Within r2SCAN+rVV10 on rev-vdW-DF2 geometries, an ordered monolayer of the amine C8H19N (R-NH2 → RNH2*, R = octyl) on bare Cu(111) (4.55 molecules per nm², 1 per cell) (remark: this kind of calculation missed its lab check; such changes were mostly too negative) is found to have a work-function modification Δϕ due to the coating of -2.90 eV.